Mn solute at the Σ7(321)[-111] STGB of fcc Ir, on an Ir site at a distance of 2.0 Å from the grain boundary plane, 1 solute atom per 0.83 nm² of boundary by DFT-r2SCAN (remark: this method missed its lab check) → impurity segregation energy with respect to the substitutional position in bulk Ir (negative = attractive) -0.04 eV